Q: What does r²SCAN give for ordered Ga0.5Al0.5N (R-3m, no. 166)?
A: The calculated E_g^dir is 3.59 eV.

Task: estimate the HSE06 result for Tl2PtI5Cl (P21, no. 4).
Answer: calculated E_g^dir 1.48 eV

Task: estimate the HSE06 result for RbNa2P (Pmmn).
Answer: calculated E_g^dir 0.88 eV

Q: What does HSE06 give for SrBeNBr (Cmce, no. 64)?
A: The calculated E_g^dir is 3.17 eV.